We ran PBEsol on the band of the O-H stretch of OH bonded to Si (one mode per cell) at the reacting site before the step O-H* + O-Hf(OH)3* → (O)2Hf(OH)2* + H2O (earlier: HfCl4 binds at O-H and loses Cl as HCl, then H2O replaces the grafted group's Cl with OH, releasing HCl (three times)) on OH-terminated amorphous SiO2 (4.1 OH nm⁻²) (cell covering 1.5 square nanometres) (remark: not checked against measurements; one small patch, and a learned potential made the glass; rough, from few k-points) and found that its IR intensity per cell summed over both in-plane directions is 110 km/mol.